Computed values

At the r²SCAN+rVV10//rev-vdW-DF2 level, the reaction Al(C2H5)(dmap)* → Al(dmap)* + C2H5* on Al/Ni-terminated NiAl(110) (dmap: 1-dimethylamino-2-propoxide) (remark: the same calculation in rev-vdW-DF2 missed its lab check) shows an Ea from the adsorbed reactant of 1.02 eV.
According to rev-vdW-DF2, the dissociation of adsorbed SiH₃SiH₂SiH₂ to adsorbed SiH₃SiH₂ and SiH₂ on Si-terminated TiSi(210) (lattice constants b < c < a) (remark: this method missed its lab check; an adsorbate has partly split) has an Ea from the adsorbed reactant of 0.73 eV.
According to optB88-vdW//rev-vdW-DF2, the reaction MoO2Cl2* → MoO2Cl* + Cl* on Mo(110) (remark: the same calculation in rev-vdW-DF2 missed its lab check; it probably has a faster way to split) has an Ea from the adsorbed reactant of 0.47 eV and an ETS − E(gas-phase reactant) of -4.47 eV.
According to rev-vdW-DF2, the loss of one Cl atom from adsorbed RhCl(CO)₂ to the Rh(111) surface, leaving Rh(CO)₂* and Cl*, at a CH₃ precoverage of 6.0 per nm² (1.01 nm² cell) (remark: this method missed its lab check on clean surfaces' barriers; the layer rearranges into a higher form than its reference, and a lower one may exist; the search may have missed a lower arrangement of the layer) has an Ea from the adsorbed reactant of 0.53 eV, an ETS − E(gas-phase reactant) of -2.59 eV and a change in transition-state energy from the clean surface, with both energies relative to the gas of 0.75 eV.